Simulation summary

[DFT (r2SCAN)] tetragonal MgHf2TaN4 (space group #123): shear modulus = 190 GPa, Young's modulus = 464 GPa
[DFT (PBEsol)] tetragonal TiV4RuAg2 (space group #129): density = 8.25 g/cm³, energy above competing phases = 51 meV/atom, states at Fermi level = 0.91 per eV per atom
[r2SCAN+rVV10] CaHf2N3 (space group C2/m): density = 9.95 g/cm³, energy above competing phases = 19 meV/atom, cohesive energy = 6.95 eV/atom, states at Fermi level = 0.18 per eV per atom
[DFT (r2SCAN)] tetragonal MgSbF5 (space group #85): net magnetic moment = 0.00 μB/atom
[r2SCAN, against HSE06's band edges] tetragonal BeB2O4 (space group #122), sodium at an interstitial site (Na_i): defect's donor level, below the conduction-band bottom = 5.09 eV, defect's acceptor level, above the valence-band top = 4.49 eV, defect's deepest level, from the nearer band edge = 4.49 eV
[r2SCAN+rVV10] orthorhombic CsNb4Si4Sb4 (space group #65): mean surface energy of the equilibrium shape = 0.65 J/m², share of the equilibrium shape on its main form of face = 53 %, flatness of the equilibrium shape = 3, elongation of the equilibrium shape = 1.02, sphericity of the equilibrium shape = 0.76, formation energy of a 5 nm particle = -0.252 eV per atom
[DFT (r2SCAN)] triclinic Zn2PtO4 (space group #1): density = 8.26 g/cm³, energy above competing phases = 16 meV/atom, cohesive energy = 4.04 eV/atom
[DFT (r2SCAN)] triclinic NaLi3V4O12 (space group #1), no spin: volume = 12.3 Å³/atom
[hybrid DFT (HSE06)] monoclinic KErSi2O6 (space group #15) (remark: 4f levels left out): computed band gap = 6.89 eV
[the study of doping limits (r2SCAN+rVV10, against HSE06's band edges)] monoclinic RbInSb (space group #12): p-type doping limit above the valence-band top = -0.94 eV, n-type doping limit below the conduction-band bottom = -0.43 eV
[DFT (r2SCAN)] Mg2TiSn2Se8 (space group P212121), interstitial Cu (remark: may include the filling of a band): binding energy of one added Cu atom = 0.30 eV
[DFT (r2SCAN)] C15 HoAl2 (remark: 4f levels left out): computed band gap = 0.00 eV